| crystal | symmetry | system | experiment | functional | remark | result |
|---|---|---|---|---|---|---|
| Al2SiO5 | Cmcm, No. 63 | - | Al2SiO5 (andalusite, Pnnm): longitudinal speed of sound = 9.668 km/s (single crystal, 298 K, Hill average from single-crystal elastic constants, Brillouin scattering), transverse speed of sound = 5.611 km/s (single crystal, 298 K, Hill average from single-crystal elastic constants, Brillouin scattering); Al2SiO5 (sillimanite, Pnma): shear modulus = 91.5 GPa (single crystal, 298 K, isotropic aggregate value), Young's modulus = 235.9 GPa, Poisson's ratio = 0.2705 (single crystal, isotropic average), Debye temperature = 772 K (from elastic constants) | MACE-MPA-0 (machine-learned potential) | - | modulus of rigidity (Hill average) 118.6 GPa; Hill-averaged Young's modulus 301.9 GPa; Hill-averaged Poisson ratio 0.273; longitudinal wave speed c_L in a polycrystal 10.35 km s⁻¹; transverse sound velocity v_t of the polycrystalline aggregate 5.782 km s⁻¹; Debye characteristic temperature from elastic data 905.3 K |
| Mg2HfSiAs4 | I-4 | - | - | hybrid DFT (HSE06) | - | calculated maximum gap around the Fermi energy 1.674 eV; calculated E_gap (HOMO-LUMO) 1.674 eV |
| RuNi | R-3m, No. 166 | - | - | DFT (r2SCAN) | - | density of states N(E) averaged over approximately E_F ± 0.4 eV 1.302 states/eV per atom |
| Ni2GeSi | P21/m | - | - | DFT (PBE) | - | density of states N(E) averaged over approximately E_F ± 0.2 eV 0.314 states/eV per atom |
| 3R-GaSe | - | 2D sheet, 2L | GaSe (phase not stated): electron affinity = 3.35 eV | rev-vdW-DF2 | - | electron affinity (EA) 4.31 eV |
| InGa3Sb4 | P-43m, No. 215 | - | - | DFT (PBE) | - | enthalpy of mixing ΔH_mix from the F-43m end members InSb and GaSb 13.02 meV atom⁻¹ |
| InAg2Sb | Pmm2 | - | - | DFT (PBEsol) | - | density of states N(E) averaged over approximately E_F ± 0.4 eV 0.354 states/eV per atom |
| (11-20) LiGaSe2 surface | R3m, No. 160 | 4.1 Å thick | - | DFT (PBE) | - | nearest-neighbor distance averaged over all atoms 2.368 Å; film thickness measured between the outermost atomic centers 2.821 Å; shortest interatomic contact 2.299 Å |
| GeSi2N4 | P2_1/m, No. 11 | neutral Ge vacancy, 28-atom cell, chemical potentials of the pure elements | - | SevenNet-l3i5 (machine-learned potential) | - | defect formation enthalpy ΔH_f 8.67 eV |
| KLiNb2O6 | C2, No. 5 | - | - | DFT (PBEsol) | - | volume 13.8 Å³ per atom |
| (110) Cs2YAgF6 surface | Fm-3m, No. 225 | 6.6 Å thick | - | DFT (PBE) | - | electron affinity (EA) 2.95 eV |
| chalcopyrite AgAlTe2 | - | Ge on the Al site, 1 out of 10 | - | DFT-LDA | doubtful | total magnetization of the cell 0.193 Bohr magnetons; highest spin moment of any atom 0.023 Bohr magnetons |